wurtzite GaN [#186], Be interstitial complexed with a Mn atom occupying a Ga lattice site, charge +1, spin 5/2, about Cs symmetry, nucleus: Ga with 4 N at 1.91 to 2.00 Å and 1 Be at 2.61 Å, 3.49 Å from the atom with the most spin, mean of 2 alike; HSE (remark: the isotropic part lacks core polarization); isotropic ⁶⁹Ga hyperfine coupling a 6.10 MHz; axial ⁶⁹Ga hyperfine coupling b (A∥ = a + 2b) 0.61 MHz
encounter complex of Co(acac)2 and (CH$_3$)$_3$CNH$_2$ prior to gas-phase protonolysis of an acac ligand, forming Co((CH$_3$)$_3$CNH)(acac) + Hacac, quartet; Hacac: acetylacetone (enol), acac: acetylacetonate; ωB97M-V//ωB97X-D3(BJ) (remark: not checked against measurements); enthalpy at 298 K relative to the separated reactants -60.2 kJ/mol
surface-fluorinated ($\bar{1}$11)-oriented monoclinic HfO$_2$ (fluorine areal density 18.3 nm⁻²), surface O atom (bonded to 3 Hf; 3.2 Å below the adsorbate-free surface's top heavy atom) beside intact adsorbed SiH(NMe2)3, adsorption density 0.76 nm⁻²; r2SCAN on r2SCAN+rVV10 geometries (remark: the surface is metastable, as it has a lower form; a bond of the surface opens); Bader charge of O (ground state) -1.27 e; Bader charge of O (with the core hole, counting its charge) -0.77 e
4H-SiC, Cl atom occupying a C lattice site complexed with antisite C on the Si sublattice, 4H polytype, charge +2, spin 1/2, on the hexagonal site of Si and the quasi-cubic site of C, about Cs symmetry, nucleus: C with 1 C at 1.57 Å and 3 Si at 1.91 to 1.95 Å, 1.57 Å from the atom with the most spin, mean of 2 alike; r2SCAN on HSE06 geometries; net spin on the atom (in its Voronoi cell) 0.010 electrons
reaction Rh(C2H4)2(acac)* → Rh(C2H4)(acac)* + C2H4* on Rh(111) precovered with 23.5 B per nm², 1.57 nm² cell, acac: acetylacetonate; rev-vdW-DF2 (remark: this method missed its lab check on clean surfaces' barriers; the layer has a lower arrangement that the search missed; the surface itself rearranges; the search may have missed a lower arrangement of the layer); energy of the transition state relative to the gas-phase reactant -1.74 eV
reaction Si2H6* → 2 SiH3* on Si-terminated IrSi(011) (axes b < a < c) precovered with 2.5 CH2CHCH2 per nm², supercell area of 1.57 nm²; harmonic transition-state theory on rev-vdW-DF2 (remark: this method missed its lab check on clean surfaces' barriers; it may split as it lands; the path may rise further; only an estimate, as no saddle converged); log10 of the forward rate constant in s⁻¹ (200 °C) 8.7; log10 of the forward rate constant in s⁻¹ (300 °C) 9.0; log10 of the forward rate constant in s⁻¹ (400 °C) 9.3
reaction Ir(MeCp)(chd)* → Ir(cyclo[CH2CHCHCHCHCH])(MeCp)* + H* on Ir(211) precovered with 7.7 NH per nm², 1.82 nm² cell, chd: 1,3-cyclohexadiene; harmonic transition-state theory on rev-vdW-DF2 (remark: this method missed its lab check on clean surfaces' barriers; an adsorbate's ring lies on the surface, and has nearly left its metal; the barrier may be far too high, as the path may not begin at the reactant's lowest pose; the barrier may be too low, as DFT didn't follow the whole path; DFT didn't follow the whole path; may be too fast, as any rise to the separated fragments isn't counted); log10 of the forward rate constant in s⁻¹ (200 °C) -2.0; log10 of the forward rate constant in s⁻¹ (300 °C) 0.8; log10 of the forward rate constant in s⁻¹ (400 °C) 2.7
the aqueous cleavage of the Si-O bond of Si(OH)2F-OSi(OH)3 (a cluster model of SiO2) by HF, 6 further explicit waters, etchant at 1 mol/L, associative path; LC-ωPBE-D3(BJ)/SMD//B3LYP-D4 (remark: this method missed its lab check); Gibbs energy barrier at 25 °C (largest rise from the reactants or any minimum reached first) 41.3 kJ/mol; log10 of the Eyring rate per bond in s⁻¹ (25 °C, 1 mol/L of etchant) 5.6
hydroxylated (0001) slab of wurtzite ZnO (bridging OH: 5.6 nm⁻²), surface Zn atom (bonded to 3 O, and to N of the adsorbate; 1.1 Å below the adsorbate-free surface's top heavy atom; one of 2 alike) beside intact adsorbed Hf(NMe2)4, adsorption density 0.92 nm⁻²; HSE06 ΔSCF on r2SCAN+rVV10 geometries (remark: its lab check passed, but had no case like this; the slab has an unscreened polarization field; the slab's own field lowers the top's lines by roughly 0.2 eV against the substrate's; its calibration, in a metal, may not carry over; a bond of the surface opens); core-level Zn 2p3/2 binding energy (from the vacuum level of the adsorbate-free surface, calibrated to one measured line) 1024.17 eV
am-In$_2$O$_3$, O atom (bonded to 4 In; to 3 In without the defect; 3.74 Å from the defect) at interstitial H (charge +1; as a hydroxyl; nearest metals In at 2.4 Å, In at 2.6 Å, In at 2.7 Å, In at 2.9 Å and In at 3.0 Å); r²SCAN (remark: such values missed their lab check; a learned potential made the glass); quadrupole coupling C_Q of ¹⁷O -3.81 MHz; field-gradient asymmetry η 0.71
initially bare rutile SnO2(110), after replacing 2.3 O per nm² by 2 F each, 1.29 nm² cell; r2SCAN+rVV10 (remark: from a provisional projection; sensitive to the slab's thickness); mean F-Sn ICOHP (added F bonded to 2 Sn) -3.71 eV; mean F-Sn bond order ICOBI (added F bonded to 2 Sn) 0.34
amorphous In-Zn oxide (In:Zn = 1:5), Zn atom (bonded to 4 O; 3.52 Å from the defect) at an O vacancy with one H 2.7 Å away (charge -1; as H on metal; the missing O was bonded to 4 Zn; the metals nearest to the vacant site are Zn at 1.6 Å, Zn at 1.7 Å, Zn at 1.7 Å, Zn at 2.8 Å and Zn at 3.1 Å); LAK on r2SCAN geometries (remark: such values missed their lab check; a learned potential made the glass; metals trap two of the electrons, and in HSE06 such forms are almost never as stable as charge +1); quadrupole coupling C_Q of ⁶⁷Zn 17.3 MHz